{"compound": "theta-Al2O3", "space_group": "C2/m", "system": "Mg on Al's site, on the Al site with 6 O neighbours at a mean 1.93 Å, net spin 1 μB at charge 0 and 0 μB at charge -1", "method": "DFT-HSE06", "remark": "from an extrapolated curve; such barriers missed their lab check, and real ones can be far lower", "classical capture barrier from the configuration-coordinate curves (hole capture at charge -1) [eV]": 0.04, "Marcus capture barrier (hole capture at charge -1) [eV]": 0.07}
{"compound": "o-hafnium oxide", "space_group": "Pca2_1, orthorhombic", "system": "substitutional N on the O site, O sublattice position coordinated by 3 Hf atoms, mean separation 2.10 Å, total spin magnetization 1 μB (charge state +2), 0 μB (charge state +1), metastable state of the +2 defect", "method": "DFT-HSE06", "remark": "from an extrapolated curve; such barriers missed their lab check, and real ones can be far lower", "classical capture barrier from the configuration-coordinate curves (hole capture at charge +1) [eV]": 0.01}
{"compound": "diamond cubic Si", "space_group": "Fd-3m", "system": "Au on Si's site next to Sn on Si's site, net spin 1 μB at charge 0 and 0 μB at charge -1", "method": "DFT-r2SCAN", "remark": "the carrier changes its orbital on the way; from an extrapolated curve; such barriers missed their lab check, and real ones can be far lower", "classical capture barrier from the configuration-coordinate curves (hole capture at charge -1) [eV]": 0.53}